Relaxed structures from a DFT study of an ordered monolayer of the silanetriol C12H25F3O3Si (O-H* + R-Si(OH)3 → O-Si(OH)2R* + H2O, R = 12,12,12-trifluorododecyl) on 4H-SiC(0001), with one OH on each top Si atom

They can include metastable forms, forms that only their symmetry keeps from distorting, and reference structures, such as a clean host or a free molecule. Many lattices were held, and may come from another functional. Learned potentials proposed many of the starting structures, and made any amorphous part.

A slab (52 C, 6 F, 60 H, 11 O and 30 Si atoms), relaxed in rev-vdW-DF2 with the first 21 atoms held:
159
Lattice="-7.9889 -7.6873 0 2.663 -4.6124 0 0 0 48" pbc="T T F"
H -5.326 -9.224 1
H -2.663 -7.687 1
H -5.326 -6.15 1
H 0 -6.149 1
H -2.663 -4.612 1
H 0 -3.075 1
H 0 0 1
C -5.326 -9.225 2.098
C -2.663 -7.687 2.098
C -5.326 -6.15 2.098
C 0 -6.15 2.098
C -2.663 -4.612 2.098
C 0 -3.075 2.098
C 0 0 2.098
Si -4.438 -10.762 2.729
Si -4.438 -7.687 2.729
Si -1.775 -6.15 2.729
Si -4.438 -4.612 2.729
Si 0.888 -4.612 2.729
Si -1.775 -3.075 2.729
Si 0.888 -1.538 2.729
C -4.439 -10.764 4.623
C -4.436 -7.69 4.622
C -1.774 -6.148 4.627
C -4.437 -4.613 4.624
C 0.885 -4.612 4.629
C -1.775 -3.074 4.628
C 0.885 -1.538 4.624
Si -5.328 -9.227 5.253
Si -2.659 -7.687 5.257
Si -5.324 -6.153 5.251
Si 0 -6.151 5.268
Si -2.662 -4.61 5.261
Si 2.661 -4.613 5.26
Si -0.001 -3.074 5.265
C -5.33 -9.226 7.139
C -2.659 -7.687 7.148
C -5.325 -6.155 7.136
C 0 -6.152 7.167
C -2.663 -4.611 7.155
C 2.661 -4.611 7.151
C -0.002 -3.074 7.161
Si -6.212 -10.761 7.794
Si -3.552 -9.23 7.762
Si -6.215 -7.689 7.782
Si -0.888 -7.693 7.807
Si -3.552 -6.149 7.782
Si -0.89 -4.613 7.801
Si -0.885 -1.532 7.806
C -3.551 -9.235 9.639
C -6.21 -10.758 9.7
C -6.213 -7.687 9.679
C -0.889 -7.703 9.732
C -3.551 -6.154 9.677
C -0.891 -4.618 9.701
C -0.881 -1.528 9.713
Si -5.31 -9.217 10.276
Si -7.974 -7.674 10.338
Si -2.682 -7.703 10.27
Si 0.005 -6.155 10.317
Si -5.322 -6.146 10.288
Si -2.659 -4.643 10.344
Si 0.005 -3.08 10.308
O -5.044 -9.171 11.928
O -2.82 -7.754 11.937
O -7.877 -7.588 11.975
O 0.06 -6.154 11.97
O -5.278 -6.111 11.951
O -2.597 -4.738 11.984
O 0.124 -3.095 11.957
H -3.712 -8.14 12.178
H -3.467 -10.407 12.323
H -5.769 -9.08 12.622
H -0.445 -6.785 12.577
H -0.578 -3.454 12.567
H -1.84 -7.796 13.139
H 0.761 -5.492 13.226
H 0.757 -2.265 13.302
Si -7.886 -7.853 13.607
Si -2.713 -4.45 13.605
O -1.016 -7.717 13.724
O -6.882 -9.172 13.814
O 1.205 -5.087 14.034
H -4.544 -10.166 14.123
H -3.464 -6.74 14.067
O -1.245 -3.863 14.084
H -0.473 -4.407 14.378
C -4.528 -11.118 14.677
C -3.35 -5.831 14.677
H -6.128 -6.745 14.864
H -4.379 -5.539 14.959
H -1.463 -6.225 15.71
H -2.908 -8.249 15.81
C -2.537 -6.139 15.95
H 1.634 -3.228 15.86
C -5.263 -10.906 16.02
H 0.094 -1.541 16.186
H -5.023 -9.887 16.373
C -3 -7.454 16.578
H -2.637 -5.31 16.676
H -4.081 -7.39 16.814
H -6.445 -7.394 17.14
C -7.547 -7.281 17.126
H 1.371 -5.522 17.081
C -0.188 -0.991 17.1
H -5.173 -5.381 17.463
H -1.15 -7.9 17.615
H -0.041 -3.804 17.625
C -2.237 -7.89 17.83
H -5.142 -11.432 18.098
H -6.619 -9.522 18.328
C -2.69 -9.276 18.287
C 0.263 -1.772 18.335
H -3.789 -9.262 18.43
C -0.303 -3.182 18.502
H -1.41 -3.145 18.532
H -2.386 -7.153 18.642
H -5.011 -7.276 19.043
H 0.016 -5.913 19.247
H 0.012 -1.183 19.24
H -3.601 -5.231 19.438
C -4.702 -5.203 19.561
H 1.338 -3.822 19.748
C 0.23 -3.822 19.785
C -5.222 -6.602 19.895
H -6.328 -6.56 19.965
H -1.36 -5.252 20.145
C -0.255 -5.239 20.082
H -2.237 -9.129 20.407
H -5.022 -9.267 20.524
H -0.035 -3.168 20.64
H -2.492 -3.288 21.046
H -3.568 -7.3 21.11
C -4.671 -7.234 21.171
H 1.436 -5.766 21.327
H -6.364 -8.558 21.422
C -5.257 -8.627 21.398
C 0.331 -5.763 21.393
H -1.261 -7.171 21.795
C -0.158 -7.155 21.791
H -5.037 -11.366 22.001
H -4.886 -6.59 22.043
H 0.08 -5.054 22.204
H -3.672 -9.389 22.665
C -4.772 -9.309 22.675
H 1.503 -2.966 22.743
C -5.386 -10.703 22.812
F -2.525 -5.28 22.781
H -1.204 -2.979 23.198
C -2.306 -2.93 23.179
H -5.037 -8.696 23.552
C -2.819 -4.26 23.659
F -4.18 -4.272 23.813
H 0.055 -6.793 23.931
C -5.069 -11.386 24.116
F -0.179 -0.395 24.117
F -6.389 -6.813 24.379
F -2.279 -4.62 24.861
F -5.663 -10.774 25.181

A slab (52 C, 6 F, 60 H, 11 O and 30 Si atoms), relaxed in rev-vdW-DF2 with the first 21 atoms held:
159
Lattice="-7.9889 -7.6873 0 2.663 -4.6124 0 0 0 48" pbc="T T F"
H -5.326 -9.224 1
H -2.663 -7.687 1
H -5.326 -6.15 1
H 0 -6.149 1
H -2.663 -4.612 1
H 0 -3.075 1
H 0 0 1
C -5.326 -9.225 2.098
C -2.663 -7.687 2.098
C -5.326 -6.15 2.098
C 0 -6.15 2.098
C -2.663 -4.612 2.098
C 0 -3.075 2.098
C 0 0 2.098
Si -4.438 -10.762 2.729
Si -4.438 -7.687 2.729
Si -1.775 -6.15 2.729
Si -4.438 -4.612 2.729
Si 0.888 -4.612 2.729
Si -1.775 -3.075 2.729
Si 0.888 -1.538 2.729
C -4.441 -10.763 4.626
C -4.439 -7.689 4.623
C -1.774 -6.15 4.623
C -4.435 -4.615 4.623
C 0.888 -4.61 4.626
C -1.773 -3.072 4.626
C 0.886 -1.537 4.63
Si -5.328 -9.225 5.261
Si -2.662 -7.69 5.251
Si -5.329 -6.152 5.253
Si 0.001 -6.146 5.257
Si -2.658 -4.61 5.257
Si 2.661 -4.612 5.267
Si 0 -3.076 5.267
C -2.661 -7.69 7.136
C -5.332 -6.153 7.141
C 0.002 -6.144 7.146
C -2.656 -4.608 7.149
C -5.328 -9.223 7.155
C 2.659 -4.614 7.166
C 0 -3.078 7.166
Si -6.214 -10.757 7.806
Si -3.55 -9.226 7.783
Si -6.214 -7.687 7.797
Si -0.883 -7.675 7.775
Si -3.552 -6.15 7.758
Si -0.882 -4.618 7.812
Si -0.895 -1.545 7.803
C -3.551 -6.147 9.634
C -6.207 -10.755 9.713
C -3.543 -9.223 9.683
C -6.21 -7.687 9.711
C -0.883 -7.666 9.665
C -0.885 -4.623 9.736
C -0.9 -1.551 9.704
Si -2.687 -4.602 10.25
Si -5.304 -9.22 10.329
Si -2.656 -7.668 10.252
Si -5.301 -6.144 10.296
Si -0.002 -0.015 10.276
Si 0.002 -6.161 10.385
Si 0.002 -3.08 10.357
O -2.525 -7.614 11.907
O -5.056 -6.176 11.929
O -2.802 -4.532 11.896
O -5.234 -9.199 11.973
O -0.022 -3.215 12
O -0.039 -0.148 11.958
O 0.134 -6.144 12.054
H 1.75 -5.14 12.235
H -3.584 -4.075 12.293
H -3.267 -7.154 12.357
H -5.773 -6.173 12.618
H 0.423 -2.589 12.62
H -4.754 -11.573 13.132
H -2.116 -5.161 13.065
Si -5.109 -9.432 13.597
Si -0.275 -6.233 13.691
O -4.349 -10.901 13.773
H -4.266 -7.188 13.901
O -1.681 -5.439 13.935
O -6.671 -9.639 14.132
O -3.205 -3.157 14.218
H 1.725 -4.797 14.263
H -2.468 -3.803 14.343
H -3.104 -8.369 14.495
C -4.18 -8.109 14.503
H -7.115 -8.881 14.557
C 1.015 -5.441 14.805
H -1.067 -1.642 15.281
H -0.146 -3.724 15.398
H -3.87 -5.744 15.552
C -4.619 -7.723 15.928
H -5.701 -7.488 15.941
C 0.365 -4.565 15.895
H -5.677 -11.428 16.376
C -3.838 -6.483 16.375
H -0.425 -5.129 16.426
H -2.768 -6.746 16.483
H -4.464 -8.561 16.633
C 1.377 -4.014 16.905
H 0.726 -1.96 16.922
H -3.607 -3.869 17.018
H -5.42 -5.568 17.529
C -4.342 -5.801 17.643
H 1.651 -4.807 17.627
C 0.865 -2.781 17.651
C -3.575 -4.507 17.924
H -2.505 -4.745 18.087
H -0.142 -2.984 18.068
H -5.158 -9.931 18.379
H -0.696 -6.41 18.445
H -4.264 -6.482 18.514
H -6.564 -7.874 18.552
C -6.194 -9.994 18.768
H -2.514 -8.091 18.946
C -1.444 -8.327 19.114
C -6.589 -8.638 19.353
C -0.678 -7.029 19.364
H -2.272 -2.651 19.547
H -6.163 -10.755 19.571
H 0.344 -0.987 19.691
H -0.456 -4.301 19.908
H -4.075 -4.342 20.028
H -4.648 -8.135 20.157
H -6.095 -6.068 20.329
H -2.288 -5.971 20.344
C -5.697 -8.191 20.51
C -1.227 -6.223 20.54
C -0.443 -4.941 20.812
H 0.62 -5.195 20.99
C -6.1 -6.846 21.116
H -5.702 -8.963 21.303
H -0.166 -2.21 21.437
H -7.144 -6.909 21.482
H -1.225 -6.848 21.451
H -2.021 -3.847 21.816
H -4.141 -6.374 21.904
C -0.977 -4.153 22.009
H -2.875 -8.902 22.127
C -5.186 -6.426 22.266
C -0.125 -2.914 22.286
H 0.933 -3.194 22.433
C -2.91 -9.698 22.893
H -0.988 -4.8 22.901
H -5.199 -7.209 23.046
H -3.954 -9.745 23.253
C -0.546 -2.154 23.515
F -1.877 -1.813 23.487
F 0.15 -0.974 23.641
H -3.601 -4.654 23.733
F -2.226 -6.963 23.818
C -4.652 -4.72 24.06
C -2.328 -8.016 24.703
F -0.348 -2.86 24.664
H -4.696 -5.486 24.85
F -3.614 -7.981 25.186
F -1.508 -7.721 25.751

A slab (28 C, 14 H, 7 O and 28 Si atoms), relaxed in rev-vdW-DF2 with the first 21 atoms held:
77
Lattice="-7.9889 -7.6873 0 2.663 -4.6124 0 0 0 48" pbc="T T F"
H -5.326 -9.224 1
H -2.663 -7.687 1
H -5.326 -6.15 1
H 0 -6.149 1
H -2.663 -4.612 1
H 0 -3.075 1
H 0 0 1
C -5.326 -9.225 2.098
C -2.663 -7.687 2.098
C -5.326 -6.15 2.098
C 0 -6.15 2.098
C -2.663 -4.612 2.098
C 0 -3.075 2.098
C 0 0 2.098
Si -4.438 -10.762 2.729
Si -4.438 -7.687 2.729
Si -1.775 -6.15 2.729
Si -4.438 -4.612 2.729
Si 0.888 -4.612 2.729
Si -1.775 -3.075 2.729
Si 0.888 -1.538 2.729
C -4.438 -10.762 4.624
C -4.439 -7.688 4.623
C -1.775 -6.15 4.623
C -4.436 -4.613 4.626
C 0.888 -4.612 4.624
C -1.775 -3.074 4.627
C 0.887 -1.539 4.626
Si -5.326 -9.225 5.258
Si -2.663 -7.687 5.256
Si -5.326 -6.151 5.258
Si -0.001 -6.148 5.261
Si -2.659 -4.613 5.261
Si 0 -3.077 5.263
Si 0 0 5.258
C -5.325 -9.223 7.149
C -2.662 -7.686 7.144
C -5.328 -6.151 7.148
C -0.001 0 7.148
C -0.001 -6.147 7.152
C -2.658 -4.614 7.154
C 0.001 -3.079 7.157
Si -6.21 -10.761 7.791
Si -3.548 -9.222 7.784
Si -6.216 -7.688 7.789
Si -0.886 -7.688 7.784
Si -3.552 -6.151 7.786
Si -0.886 -4.614 7.811
Si -0.888 -1.539 7.788
C -6.208 -10.756 9.691
C -3.548 -9.218 9.682
C -6.219 -7.686 9.694
C -0.888 -7.69 9.67
C -3.557 -6.152 9.683
C -0.885 -4.613 9.739
C -0.89 -1.537 9.679
Si -5.321 -9.22 10.302
Si -2.66 -7.684 10.296
Si 0.003 -6.166 10.32
Si -5.329 -6.145 10.296
Si -2.676 -4.614 10.313
Si 2.657 -4.613 10.304
Si 0.007 -3.063 10.318
O -5.299 -9.259 11.974
O -7.961 -7.717 11.973
O -2.679 -7.732 11.963
O -0.023 -6.193 11.982
O -5.282 -6.132 11.971
O -2.697 -4.629 11.985
O 0.033 -3.063 11.987
H -3.61 -4.728 12.341
H -3.458 -10.417 12.368
H -5.115 -8.384 12.382
H -2.339 -6.909 12.378
H 1.855 -4.331 12.387
H -2.332 -2.413 12.366
H 0.307 -2.196 12.364
